{"compound": "Hf2PtS4Se2", "space_group": "P3m1", "method": "DD-PBE0", "calculated smallest direct gap [eV]": 1.770}
{"compound": "Au2Cu2InSn", "space_group": "I4mm, no. 107", "method": "HSE06", "electronic density of states near the Fermi level (within about 0.2 eV) [states/eV per atom]": 0.238}
{"compound": "Heusler Co2GaMn", "space_group": "Fm-3m, no. 225", "system": "(111) biaxial strain, ε = -2%", "method": "PET-OMat-S (machine-learned potential)", "lowest zone-center optical phonon frequency (negative if imaginary) [cm-1]": 227.2}
{"compound": "Sn7S3Se4", "space_group": "R3m", "method": "LDA", "heat of formation [eV atom⁻¹]": -0.43}
{"compound": "As3B2In2Sb", "space_group": "Cm, no. 8", "method": "PET-OMAD-S (machine-learned potential)", "elastic Debye temperature θD [K]": 286.2}
{"compound": "AsCLa3", "space_group": "Pm-3m, no. 221", "method": "r²SCAN", "mass density [g cm⁻³]": 6.294, "mean NN distance [Å]": 2.763, "unit-cell edge length a [Å]": 5.103, "avg. NN distance at the As site (12 neighbors) [Å]": 3.608}
{"compound": "Al3GaLa4O12", "space_group": "P-1, no. 2", "method": "B3LYP", "calculated smallest direct gap [eV]": 6.049}
{"compound": "TlGaSSe", "space_group": "C2/m", "system": "+1.5% uniaxial strain along [100]", "method": "r2SCAN+rVV10", "calculated smallest direct gap [eV]": 1.034}